Calculated properties

crystal & case & method & remark & ΔE vs. 0.5 SrTiO3 (perovskite) + 0.5 SrSnO3 (perovskite) [meV per formula unit] \\
\hline
periodic (001) heterostructure of alternating SrTiO3 and SrSnO3 perovskite layers & 1 and 1 cation planes in turn, stress-free & r²SCAN+rVV10 & not checked against measurements & 27.9 \\